Computed values

According to r²SCAN, an O atom (bonded to 2 In and 2 Ga at 1.89 to 2.32 Å) in non-crystalline In-Ga oxide of metal composition In:Ga = 1:2 (melt-quench model no. 6, without defects) (remark: such values missed their lab check; a learned potential made the glass) has a quadrupole coupling C_Q of ¹⁷O of -2.95 MHz and a field-gradient asymmetry η of 0.72.
At the DLPNO-CCSD(T)/CBS//B3LYP-D4 plus ωB97M-V/SMD solvation level, the aqueous cleavage of the B-O bond of [B(OH)3-OSiH3]⁻ (a cluster model of borosilicate glass) by HF (3 further explicit waters, etchant at 1 mol/L, dissociative path) (remark: this method missed its lab check) shows a Gibbs energy of the reactant complex relative to the separated reactants (25 °C) of 5.1 kJ/mol, a Gibbs energy of the first transition state relative to the separated reactants (B-O breaks, 25 °C) of 25.6 kJ/mol, a Gibbs energy of the intermediate relative to the separated reactants (with the bond broken and nothing in its place, 25 °C) of -23.1 kJ/mol, a Gibbs energy of the second transition state relative to the separated reactants (B-F forms, 25 °C) of 12.9 kJ/mol and a Gibbs energy of the product complex relative to the separated reactants (25 °C) of -10.7 kJ/mol.